Computed values

quartz (SiO₂) (P3₂21), oxygen–silicon divacancy, charge +1, spin 1/2, about C1 symmetry, nucleus: O with 1 O at 1.32 Å and 1 Si at 1.89 Å, 1.32 Å from the atom with the most spin; HSE06 (remark: this charge is never the stable one); p contribution to the site's PAW-sphere spin magnetisation 0.358 electrons
θ-Al₂O₃ (C2/m), H interstitial, charge 0, spin 1/2, about Cs symmetry, nucleus: O with 4 Al at 1.82 to 2.00 Å, 2.25 Å from the atom with the most spin, mean of 2 alike; HSE06 (remark: this charge is never the stable one); p contribution to the site's PAW-sphere spin magnetisation 0.021 electrons